First-principles data

La$_2$RhAuC in P4/mmm / r2SCAN / absorption of a small sphere in water (400 to 700 nm): 25 μm²/μm³ / absorption of a small sphere in water (700 to 1350 nm): 7.1 μm²/μm³
LiTl2PdF6 in I4/mmm / r2SCAN / nearest neighbours (Pd–F): 1.97 Å / nearest neighbours (Li–F): 2.00 Å / nearest neighbours (Tl–F): 2.93 Å
Hf$_2$Pd$_9$In in P4/mmm / r2SCAN / calculated band gap with spin-orbit coupling: 0.00 eV
Ba8Pt4Sc3O18 in Pm-3m / r2SCAN / elastic constant (C11): 209 GPa / elastic constant (C12): 65.9 GPa / elastic constant (C44): 46.2 GPa
C$_2$H$_5$Li$_2$NO$_6$S in Pna2$_1$ / r²SCAN+rVV10 / calculated least direct gap: 5.96 eV
Ba2AlS4 in P21/m / r²SCAN+rVV10 / shear modulus: 19.6 GPa / Young's modulus: 50.0 GPa / Poisson ratio: 0.28 / density: 3.86 g/cm³ / hydrostatic bulk modulus: 33.4 GPa / universal anisotropy index: 1.9
SrRu$_2$Sn$_2$B in P4/mmm / r2SCAN / volume: 19.1 Å³/atom
Ba5Mg4Si4 in I4/m / r2SCAN / volume: 30.2 Å³/atom
Zr$_3$Pd in Pm$\bar{3}$n / r2SCAN / plasma frequency: 4.01 eV / rms Fermi velocity: 3.04 ×10⁵ m/s / resistivity times mean free path: 10.3 ×10⁻¹⁶ Ω m²
Zn4V2O9 in P-3c1 / r2SCAN / mean electron mass: 1.70 m_e
C$_{12}$H$_{12}$Cl$_2$N$_2$Zn in P2$_1$/m / r²SCAN+rVV10 shifted to the HSE06 gap / refractive index at long wavelengths: 1.80 / electronic permittivity: 3.24 / refractive index at 589 nm: 1.86 / birefringence at long wavelengths: 0.369 / birefringence at 589 nm: 0.460 / Abbe number: 15
Ba4RhSbO8 in Cmmm / HSE06 / calculated band gap: 1.85 eV
Pa$_2$O$_2$Se in P$\bar{3}$m1 / r2SCAN / states at the Fermi level per eV per atom of its element (Pa 6d): 0.19 / states at the Fermi level per eV per atom of its element (Pa 5f): 1.50 / states at the Fermi level per eV per atom of its element (O 2p): 0.016 / states at the Fermi level per eV per atom of its element (Se 4p): 0.031
LaSb in P4/mmm / r²SCAN+rVV10 / states at the Fermi level: 0.34 per eV per atom
SrAgSb$_2$ in P4/nmm / r²SCAN+rVV10 / unscreened plasma energy of free electrons: 4.12 eV / least unscreened plasma energy over polarisations: 2.45 eV / lowest plasmon: 2.48 eV / width of clear window above plasmon: 0.00 eV / plasmonic quality −ε1/ε2 at 633 nm: 1.4 / sunlight absorbed by an opaque piece: 39 %
Cd$_2$P$_2$Se$_6$ in R$\bar{3}$ / r²SCAN+rVV10 shifted to the HSE06 gap / calculated onset above band gap: 0.62 eV / onset of direct absorption at 10 per μm: 3.18 eV / direct absorption at 589 nm: 0.00 per μm / efficiency of an ideal solar cell 0.5 μm thick by direct absorption: 7.0 %